First-principles data

substitutional Sb on a Si site at the C54 TiSi2(001)/N-terminated TiN(111) coincidence interface, substituting on the most open Si site, one solute atom per 1.38 nm², matched at 7:19 surface cells, rotated by 4.2°, TiN strained by -3.1% and -3.6%, with a the shortest axis and c the longest
functional: r²SCAN
remark: not checked against measurements; an idealized interface, with no sites tried inside the TiN
segregation energy from substitutional solution in the TiSi2 bulk (negative when the solute is bound): -0.53 eV

C54 TiSi2 with Ru substituted on Ti sites at the (113) twin boundary, on the Ti site 2.0 Å from the boundary plane, 1 solute atom per 0.72 nm², a < b < c setting
functional: r²SCAN
remark: not checked against measurements
segregation energy from substitutional solution in the TiSi2 bulk (negative when the solute is bound): 0.07 eV

B substituting for Si at the coincidence interface of C54 TiSi2(001) with N-terminated wurtzite AlN(000-1), one solute atom per 0.79 nm², matched at 4:9 surface cells, rotated by 0.1°, AlN strained by 2.5% and 1.9%, with a the shortest axis and c the longest
functional: r²SCAN
remark: not checked against measurements; an idealized interface, with no sites tried inside the AlN; a lower, rearranged form isn't counted; the solute relaxes over 1 Å off that site
min E_seg vs. substitutional solute in bulk TiSi2 (E_seg < 0: segregation favored): -1.33 eV